| Crystal | System | Theory | Average distance between the defect O atom and 2 neighboring Al atoms [Å] |
|---|---|---|---|
| AlN (aluminum nitride) | complex formed by sulfur at the nitrogen position and oxygen at the nitrogen position, q = 0, point group C1 | PBEsol at r²SCAN's lattice | 1.781 |